| Compound | Case | Functional | Remark | Molecular adsorption energy (negative if bound) [eV] |
|---|---|---|---|---|
| amorphous SiO₂ with 4.1 OH/nm² | bis(cyclopentadienyl)dimethylhafnium adsorbed, simulation cell cross-section 1.45 nm² | r2SCAN+rVV10 | not checked against measurements; one patch of a glass that a learned potential made; the slab has a lower form | -1.20 |